When Ti impurity at the bcc Mo Σ7 (321)[-111] symmetric tilt GB (one impurity atom per 0.93 nm²) is calculated with DFT-r2SCAN (remark: this method missed its lab check), the segregation energy at the preferred site with respect to the substitutional position in bulk Mo (negative = exothermic) is 0.01 eV.